Q: What does detailed balance with unit sticking on rev-vdW-DF2 give for MoCl4 adsorbed on the Mo(110) surface (remark: this method missed its lab check on binding energies; some starts fell apart, so it may be short-lived)?
A: The log10 of the desorption rate constant in s⁻¹ at 200 °C is -42.1, the log10 of the desorption rate constant in s⁻¹ at 300 °C is -31.6 and the log10 of the desorption rate constant in s⁻¹ at 400 °C is -24.3.